With r²SCAN, we obtain for Cu substituting for Zn (site 2 of 2) in ScZn2BiO6 (R3) (1 in 8) (remark: doubtful: the run may have ended in a false, metastable or unconverged electronic or spin state) a substitution energy E_sub of 2.44 eV. Calculations on the (10-10) surface of GaAl2C (P63/mmc) (5.3 Å film) with PBEsol yield a γ_surf of 1.39 J/m2. With BEEF-vdW, we obtain for the (001) surface of Mn6Co5Ni (Immm) (6.0 Å film) a density of states within about 0.2 eV of the Fermi energy of 1.095 states/eV per atom and a largest local spin magnetic moment μ_spin of 3.461 μ_B. With PBEsol, we obtain for substitutional Pb on the Pd site (next to 4 Co, 4 Fe and 4 Pd) in NiPd₃Co₂Fe₂ (#10) (1 in 12) a cell parameter a of 4.547 Å, a lattice constant b of 2.613 Å, a c-axis lattice parameter of 8.642 Å, an average distance from the impurity site to the 12 nearest atoms of 2.727 Å and a relative change in mean atomic volume of 1.901 %. Calculations on ZrTiPd (I4mm) with PBEsol yield a frequency of the lowest Γ-point optical mode (negative values denote imaginary frequencies) of 133.1 1/cm. Calculations on the (11-20) AcCsTe₂ surface (#166) (7.2 Å film) with r²SCAN yield a γ_surf of 0.50 J/m2. With optB88-vdW, we obtain for AsNbO₄ (#7) a computed width of the largest electronic gap close to EF of 2.143 eV and a computed highest occupied to lowest unoccupied eigenvalue gap of 2.143 eV. Calculations on the (11-20) surface of InGa4P5 (R3m) (7.8 Å film) with LDA yield a computed direct band gap of 1.573 eV. Calculations on the (0 1 0) HgCu₂SiS₃Se surface (#8) (7.8 Å film) with r2SCAN+D3(BJ) yield an ionization potential of 5.87 eV. With PET-MAD-S 1.6 (machine-learned potential), we obtain for Al₂Zn₂Mg (#139) an isotropic shear modulus μ (Hill approximation) of 26.47 GPa, a VRH Young's modulus of 70.70 GPa, an elastic stiffness c11 of 93.57 GPa, an elastic stiffness c12 of 73.40 GPa, an elastic stiffness c13 of 38.12 GPa and an elastic stiffness c33 of 161.1 GPa. Calculations on substitutional Zn on the In site in Ga₅InS₆ (#156) (1 in 4) with HSE06+D3(BJ) yield a computed width of the largest electronic gap close to EF of 1.902 eV and a largest local spin magnetic moment μ_spin of 0.118 μ_B. Calculations on Li substituting for Ge in Cu2Sb-type MnAlGe (P4/nmm) (1 in 8) with HSE06 (remark: doubtful: it includes the strain energy of another functional's geometry) yield a substitution energy E_sub of 1.02 eV. Calculations on the (1 1 0) potassium hexabromoosmate surface (#12) (11.7 Å film) with HSE06 yield an electron affinity (EA) of 4.80 eV. Calculations on HgZn₂CdTe₄ (#82) with SevenNet-l3i5 (machine-learned potential) yield an elastic stiffness c44 of 22.50 GPa, a Poisson's ratio (Hill) of 0.326, a polycrystalline P-wave velocity of 3.134 km s⁻¹, a transverse sound velocity vt of the polycrystalline aggregate of 1.592 km s⁻¹ and a Debye temperature ΘD from the average sound velocity of 165.8 K. Calculations on Cr₃NbC₄ (#221) with BEEF-vdW yield a magnetization M of 0.68 μB/atom. Calculations on a neutral N interstitial in RhBa₆Sb₂ (#157) (27-atom cell) with PBEsol yield a density of states within about 0.4 eV of the Fermi energy of 0.766 states/eV per atom. With r²SCAN, we obtain for substitutional Pb on the In site (site 2 of 2) in cadmium indium selenide (#42) (1 in 8) a substitution energy E_sub of 1.42 eV. With HSE06, we obtain for a neutral Ge vacancy (site 2 of 4) in ordered Sn₀.₅Ge₃.₅C (#119) (50-atom cell) a density of states within about 0.4 eV of the Fermi energy of 0.198 states/eV per atom. With r2SCAN+rVV10, we obtain for Mg5MnPt6 (Immm) a density of states within about 0.4 eV of the Fermi energy of 0.228 states/eV per atom, a spin polarisation in the vicinity of the Fermi level of -3.89 % and a largest local spin magnetic moment μ_spin of 4.205 μ_B. With PBEsol, we obtain for substitutional As on the P site in EuLiPSe₄ (#40) (16.7% As) a cell parameter a of 9.663 Å, a lattice constant b of 9.725 Å, a c-axis lattice parameter of 7.244 Å and a relative change in mean atomic volume of 0.570 %. Calculations on a sheet of OsO2Cl2 (I4/mmm) (3 layers) with PBEsol+SOC (remark: doubtful) yield a WF of 6.96 eV. Calculations on substitutional Ge on the In site (site 2 of 3) in In₃ZnAsSe₄ (#1) (1 in 12) with HSE06 (remark: doubtful: it includes the strain energy of another functional's geometry) yield a substitution energy E_sub of 1.83 eV. With r²SCAN, we obtain for the (0001) rhodium surface (#166) (4.4 Å film) an average nearest-neighbor distance ⟨dNN⟩ of 2.621 Å, a distance between the top and bottom atomic planes of the slab of 2.111 Å and a shortest interatomic distance of 2.621 Å. With HSEsol, we obtain for the (0 0 1) InAg₈ surface (#139) (4.1 Å film) (remark: doubtful: it includes the strain energy of another functional's geometry) a γ_surf of 1.04 J/m2.